Compound	Symmetry	Method	Result
Cs<sub>2</sub>Ag<sub>2</sub>HfS<sub>4</sub>	No. 21	r²SCAN+rVV10	centroid of the Cs-projected phonon DOS 56 cm⁻¹; centroid of the Ag-projected phonon DOS 79 cm⁻¹; centroid of the Hf-projected phonon DOS 138 cm⁻¹; centroid of the S-projected phonon DOS 231 cm⁻¹
Tl(NH3)2Cl	C2/c	r²SCAN+rVV10	centroid of the Tl-projected phonon DOS 43 cm⁻¹; centroid of the N-projected phonon DOS 491 cm⁻¹; centroid of the H-projected phonon DOS 1668 cm⁻¹; centroid of the Cl-projected phonon DOS 112 cm⁻¹
PO2F	P212121	r²SCAN+rVV10	centroid of the P-projected phonon DOS 637 cm⁻¹; centroid of the O-projected phonon DOS 531 cm⁻¹; centroid of the F-projected phonon DOS 387 cm⁻¹
V<sub>2</sub>O<sub>3</sub>F	No. 74	r²SCAN+U	centroid of the V-projected phonon DOS 312 cm⁻¹; centroid of the O-projected phonon DOS 445 cm⁻¹; centroid of the F-projected phonon DOS 319 cm⁻¹
MgMnO3	R-3	r²SCAN+U	centroid of the Mg-projected phonon DOS 328 cm⁻¹; centroid of the Mn-projected phonon DOS 351 cm⁻¹; centroid of the O-projected phonon DOS 486 cm⁻¹
YSbF<sub>8</sub>	No. 11	DFT (r2SCAN)	centroid of the Y-projected phonon DOS 183 cm⁻¹; centroid of the Sb-projected phonon DOS 250 cm⁻¹; centroid of the F-projected phonon DOS 320 cm⁻¹
cubic perovskite BaRuO<sub>3</sub>	-	DFT (r2SCAN)	centroid of the phonon DOS 279 cm⁻¹; Debye temperature from the mean phonon frequency 534 K; width of the largest phonon bandgap 62 cm⁻¹; ZPE 51.8 meV per atom; mass-specific isochoric heat capacity at 298 K 0.367 kJ/(kg K)
Ag<sub>3</sub>O	No. 162	DFT (r2SCAN)	centroid of the phonon DOS 158 cm⁻¹; Debye temperature from the mean phonon frequency 303 K; width of the largest phonon bandgap 45 cm⁻¹; ZPE 29.3 meV per atom; mass-specific isochoric heat capacity at 298 K 0.276 kJ/(kg K)
La6RhO12	R-3	DFT (r2SCAN)	centroid of the La-projected phonon DOS 135 cm⁻¹; centroid of the Rh-projected phonon DOS 246 cm⁻¹; centroid of the O-projected phonon DOS 351 cm⁻¹
CsOsH<sub>2</sub>Br<sub>8</sub>	No. 2	r²SCAN+rVV10	centroid of the Cs-projected phonon DOS 49 cm⁻¹; centroid of the Os-projected phonon DOS 132 cm⁻¹; centroid of the H-projected phonon DOS 976 cm⁻¹; centroid of the Br-projected phonon DOS 105 cm⁻¹
olivine-type NaErGeO<sub>4</sub>	-	DFT (r2SCAN)	centroid of the Na-projected phonon DOS 205 cm⁻¹; centroid of the Er-projected phonon DOS 139 cm⁻¹; centroid of the Ge-projected phonon DOS 301 cm⁻¹; centroid of the O-projected phonon DOS 448 cm⁻¹
Ti2VO6	Pnnm	r²SCAN+U	centroid of the Ti-projected phonon DOS 292 cm⁻¹; centroid of the V-projected phonon DOS 288 cm⁻¹; centroid of the O-projected phonon DOS 449 cm⁻¹
La<sub>2</sub>O<sub>2</sub>Se	No. 194	DFT (r2SCAN)	centroid of the La-projected phonon DOS 135 cm⁻¹; centroid of the O-projected phonon DOS 337 cm⁻¹; centroid of the Se-projected phonon DOS 132 cm⁻¹
BiInO<sub>4</sub>	No. 13	DFT (r2SCAN)	centroid of the phonon DOS 330 cm⁻¹; Debye temperature from the mean phonon frequency 633 K; width of the largest phonon bandgap 32 cm⁻¹; ZPE 61.4 meV per atom; mass-specific isochoric heat capacity at 298 K 0.304 kJ/(kg K)
MnSc<sub>2</sub>O<sub>4</sub>	No. 227	r²SCAN+U	centroid of the Mn-projected phonon DOS 189 cm⁻¹; centroid of the Sc-projected phonon DOS 290 cm⁻¹; centroid of the O-projected phonon DOS 425 cm⁻¹
Cs<sub>3</sub>Tl<sub>2</sub>Cl<sub>9</sub>	No. 167	r²SCAN+rVV10	centroid of the Cs-projected phonon DOS 52 cm⁻¹; centroid of the Tl-projected phonon DOS 84 cm⁻¹; centroid of the Cl-projected phonon DOS 146 cm⁻¹